* hexagonal germanium (P6₃/mmc, No. 194), I1-type BSF on (0001), image separation of 50 Å: r²SCAN (remark: not checked against measurements; a shift away from the gap comes only from the repetition) calculated bandgap narrowing -0.017 eV, ΔE_VBM (E_VBM minus that of the perfect crystal) -0.012 eV, conduction band offset relative to the perfect crystal (positive upward) 0.005 eV
* hexagonal zinc oxide (P6₃mc, No. 186), (101̄0) IDB*, 3% tensile strain normal to the plane, including the work done against the constant normal stress, periodic repeat of 32 Å: r²SCAN (remark: not checked against measurements; a shift away from the gap comes only from the repetition) calculated bandgap narrowing 0.010 eV, ΔE_VBM (E_VBM minus that of the perfect crystal) 0.020 eV, conduction band offset relative to the perfect crystal (positive upward) 0.010 eV
* hexagonal gallium nitride (P6₃mc, No. 186), (101̄0) IDB*, image separation of 30 Å: TASK on r2SCAN geometries (remark: not checked against measurements; a shift away from the gap comes only from the repetition) calculated bandgap narrowing 0.007 eV, ΔE_VBM (E_VBM minus that of the perfect crystal) 0.023 eV, conduction band offset relative to the perfect crystal (positive upward) 0.017 eV
* cubic gallium phosphide (F4̄3m, No. 216), twinned slab bounded by two (111) twin boundaries three interplanar spacings apart, both interfaces combined, period 57 Å: TASK on r2SCAN geometries (remark: not checked against measurements) calculated bandgap narrowing 0.020 eV, ΔE_VBM (E_VBM minus that of the perfect crystal) 0.015 eV, conduction band offset relative to the perfect crystal (positive upward) -0.005 eV
* CdSe (P63mc), inversion domain boundary of the type IDB* on (11-20), after sliding sideways from the ideal structure, repeated every 30 Å: r²SCAN (remark: not checked against measurements; a shift away from the gap comes only from the repetition) calculated bandgap narrowing -0.016 eV, ΔE_VBM (E_VBM minus that of the perfect crystal) 0.005 eV, conduction band offset relative to the perfect crystal (positive upward) 0.021 eV
* cubic beryllium telluride (F4̄3m, No. 216), twinned slab bounded by two (111) twin boundaries three interplanar spacings apart, both interfaces combined, period 59 Å: r²SCAN (remark: not checked against measurements; a shift away from the gap comes only from the repetition) calculated bandgap narrowing -0.017 eV, ΔE_VBM (E_VBM minus that of the perfect crystal) 0.015 eV, conduction band offset relative to the perfect crystal (positive upward) 0.032 eV
* hexagonal silicon carbide (P6₃mc, No. 186), stacking fault denoted (2,3) in Zhdanov's notation, lying in the (0001) plane, 6H stacking, Zhdanov indices ordered towards the Si face, with a fault periodicity of 43 Å: TASK on r2SCAN geometries (remark: not checked against measurements) calculated bandgap narrowing 0.021 eV, ΔE_VBM (E_VBM minus that of the perfect crystal) 0.004 eV, conduction band offset relative to the perfect crystal (positive upward) -0.017 eV
* hexagonal indium nitride (P6₃mc, No. 186), intrinsic I_2 fault on the (0001) plane, image separation of 52 Å: r²SCAN (remark: not checked against measurements) calculated bandgap narrowing 0.058 eV, ΔE_VBM (E_VBM minus that of the perfect crystal) 0.038 eV, conduction band offset relative to the perfect crystal (positive upward) -0.020 eV